Computed values

At the DFT (PBEsol) level, Hg-site Ga (Ga$_\text{Hg}$) in trigonal ordered Hg$_{0.5}$Zn$_{0.5}$S in P3m1, no. 156 (25% Ga) shows an a of 3.917 angstrom, a c of 6.605 angstrom, an average distance from the dopant site to its 4 nearest neighbors of 2.357 angstrom and a relative variation of the volume per atom of -1.239 %. At the DFT (PBE) level, Pb-site Ag (Ag$_\text{Pb}$) in tetragonal SrPbTi$_2$O$_6$ in I4mm, no. 107 (1 in 4) shows an a of 5.425 angstrom, a c of 9.067 angstrom, an average distance from the dopant site to its 8 nearest neighbors of 2.650 angstrom and a relative variation of the volume per atom of 3.759 %. According to DFT (LDA), a neutral missing N atom (v$_\text{N}$) in ε-Ti$_2$N in P4$_2$/mnm, no. 136 (24-atom cell, Ti-rich) (remark: doubtful: it includes the strain energy of another functional's geometry) has a defect formation enthalpy ΔH$_f$ of 0.38 eV. At the DFT (PBEsol) level, a neutral missing Se atom (v$_\text{Se}$) (next to 1 Al) in cubic LiLu$_4$AlSe$_8$ in F-43m, no. 216 (28-atom cell) shows a largest displacement magnitude among host-lattice atoms of 0.452 angstrom. At the PBE+D3(BJ) level, tetragonal PtCdSb$_3$ in I4mm, no. 107 shows an a of 3.720 angstrom, a c of 16.50 angstrom, a ρ of 9.789 g/cc, an avg. NN distance r$_{NN}$ of 2.867 angstrom and a mean spacing of neighbouring layers of 8.249 angstrom. According to HSE06@PBE, tetragonal Mg$_2$HgSeTe$_2$ in I-4m2, no. 119 (under +2.4% of biaxial strain in the (001) plane (on the ordered crystal's own axes)) has a calculated largest gap near E$_F$ of 1.631 eV and a calculated electronic gap between occupied and empty levels of 1.631 eV. According to DFT (PBE), orthorhombic Mg$_5$SSe$_3$Te in Imm2, no. 44 has a cell volume per atom of 27.5 A^3/atom. According to PET-OMAD-S (machine-learned potential), In3GaTe4 in I-42m has a ΔH$_f$ of -0.26 eV per atom. According to DFT (PBE), the (001) surface of TiGeSi in C2/c (10.9 Å film) has an E$_{surf}$ of 1.67 J/m2. At the DFT (r2SCAN) level, C-site B (B$_\text{C}$) (site 2 of 2) in monoclinic Si$_3$CGe$_2$ in Cm, no. 8 (16.7% B) shows an average DOS within approximately ±0.4 eV of the Fermi level of 0.087 states/eV per atom. According to DFT (PBEsol), a (100) film of TiNbO4 (about 10 Å thick ({110} on the underlying tetragonal axes)) has a work function φ of 5.06 eV. At the DFT (r2SCAN) level, a neutral missing C atom (v$_\text{C}$) (site 4 of 4) in monoclinic ordered Sn$_{2.5}$Ge$_{0.5}$C$_2$ in Cm, no. 8 (30-atom cell, from the pure elements) (remark: doubtful: it includes the strain energy of another functional's geometry) shows a defect formation enthalpy ΔH$_f$ of -0.16 eV.